{"compound": "Cu3Au2Sn", "space_group": "C2/m, #12", "method": "PET-OMAD-S (machine-learned potential)", "lowest q = 0 optical phonon frequency ν_opt (minus sign if imaginary) [cm-1]": 72.47}
{"compound": "In4P2AsSb", "space_group": "I-4, #82", "method": "AM05", "calculated band gap [eV]": 0.0}